GaBAs$_2$ (Fmm2, No. 42), neutral As-on-Ga antisite (site 2 of 2), cell size N$_{atoms}$ = 32 by HSE06 => calculated largest gap near E$_F$ 0.770 eV, calculated energy gap between occupied and unoccupied states 0.770 eV
Bi$_4$Ga$_4$CdS (R3m, No. 160) by PET-OMAD-S (machine-learned potential) => formation energy from the elements -0.1 eV/atom
Ga$_4$HgP$_4$Se (11$\bar{2}$0) (R3m, No. 160), 5.8 Å thick film by HISS+SOC => calculated E$_g$^dir 1.665 eV
Ti2AlO (P63/mmc) by PBEsol => near-Fermi-level density of states (DOS, window half-width ≈ 0.4 eV) 0.552 states/eV per atom
Ge5SSe3Te (R3m), Ga substituting for Ge (next to 3 S), 1 in 20 by r²SCAN => a-axis lattice constant 3.929 angstrom, lattice constant c 53.55 angstrom, average distance from the dopant site to its 3 nearest neighbors 2.720 angstrom, relative change in volume per atom -0.542 %
Mo$_5$Nb$_3$ (Im$\bar{3}$m, No. 229) by r²SCAN => a-axis lattice constant 6.407 angstrom
MgZrO3 (R-3), (10-11) surface, 8.8 Å film by HSE06 => calculated E$_g$^dir 5.622 eV
Al$_3$Ga$_3$ScN$_7$ (R3m, No. 160) by PBEsol => C$_{13}$ 84.86 GPa, C$_{33}$ 554.1 GPa, C$_{44}$ 139.7 GPa, Hill-averaged Poisson ratio 0.222
In$_6$La (P4/nbm, No. 125) by r²SCAN (remark: doubtful) => near-Fermi-level density of states (DOS, window half-width ≈ 0.4 eV) 0.250 states/eV per atom
BaTiO3 (C2/c), (001) surface, 8.9 Å film by HISS => VBM depth below vacuum 7.1 eV
Al$_4$GaPt (Fddd, No. 70), neutral Al-on-Ga antisite, cell size N$_{atoms}$ = 24 by HSE06 => near-Fermi-level density of states (DOS, window half-width ≈ 0.4 eV) 0.218 states/eV per atom
Cd$_2$Pd$_5$Ag (I4/mmm, No. 139) by SevenNet-l3i5 (machine-learned potential) => formation energy from the elements -0.3 eV/atom